Formula; Symmetry; System; Theory; Remark; Surface energy σ [J/m²]; experimental value
Pb2SnS2Se; P3m1; (11-20) facet, 6.4 Å thick film; SevenNet-0 (machine-learned potential); -; 0.31; -
CsLiCrO4; F-43m; (110) facet, 8.7 Å thick film; DFT-PBE; doubtful; 0.30; -
PtNiGeSi; P21; (100) facet, 14.6 Å thick film; DFT-PBEsol; doubtful: it includes the strain energy of another functional's geometry; 0.89; -
bcc Fe; -; (110) facet, 6.0 Å thick film; MEAM (force field); -; 2.35; Fe (bcc, Im-3m): mean surface energy 2.1 J/m²
SrCa2F6; I4/mmm; (100) surface, 3.9 Å film; PBE+D3(BJ); doubtful: it includes the strain energy of another functional's geometry; 0.66; -
InGaS3; R32; (10-10) surface, 7.4 Å film; DFT-PBE; -; -0.03; -
LaCu2Ge2; I4/mmm; (100) surface, 4.2 Å film; PET-MAD-S 1.6 (machine-learned potential); -; 1.35; -
ordered NiGe0.5Si0.5; P21/m; (010) facet, 3.4 Å thick film; DFT-PBEsol; doubtful: it includes the strain energy of another functional's geometry; 1.82; -
NaBiSSe; Pmn21; (100) surface, 4.2 Å film; SevenNet-0 (machine-learned potential); -; 0.22; -
B19 TiPd; Pmma; (110) surface, 9.6 Å film; optB86b-vdW; doubtful: it includes the strain energy of another functional's geometry; 2.08; -
RuCuAl4; R-3m; (11-20) facet, 8.2 Å thick film; DFT-PBEsol; doubtful: it includes the strain energy of another functional's geometry; 1.49; -
Ni3Sn4; C2/m; (110) facet, 3.8 Å thick film; DFT-r2SCAN; -; 1.15; -
β-NaS; P63/mmc; (11-20) facet, 4.5 Å thick film; PET-MAD-S 1.6+D3(BJ) (machine-learned potential); -; 0.57; -
ZrS; P4/nmm; (110) facet, 5.1 Å thick film; DFT-PBE; -; 0.49; -
WN2; P63/mmc; (11-20) facet, 8.8 Å thick film; RPBE; doubtful: it includes the strain energy of another functional's geometry; 3.09; -
Cd2SnO4; Pbam; (010) surface, 5.0 Å film; DFT (LDA); -; 1.34; -
Fe3Co2Ni; P4/mmm; (110) facet, 8.1 Å thick film; DFT-PBEsol; doubtful: it includes the strain energy of another functional's geometry; 2.64; -
AlN; -; (10-10) facet, 13.5 Å thick film; DFT-PBEsol; doubtful: it includes the strain energy of another functional's geometry; 2.27; -
SrSnS3; Pnma; (010) facet, 7.7 Å thick film; MACE-MPA-0 (machine-learned potential); -; 0.39; -
ZrO2; Pca21; (100) facet, 5.3 Å thick film; DFT-PBE; -; 1.00; ZrO2 (monoclinic, P21/c): mean surface energy 2.9 J/m² (surface enthalpy, hydrated surface, averaged over facets, calorimetry on nanoparticles)
MgCuAs; P4/nmm; (001) facet, 12.5 Å thick film; DFT-PBEsol; -; 0.66; -
MnP-type NiSi; Pnma; (100) facet, 5.1 Å thick film; DFT-r2SCAN; doubtful: it includes the strain energy of another functional's geometry; 2.29; -
Sc2O3; R-3c; (10-11) facet, 4.4 Å thick film; DFT-PBE; -; 1.34; -
CsCl-type RuSi; Pm-3m; (110) surface, 8.2 Å film; SevenNet-0 (machine-learned potential); -; 0.67; -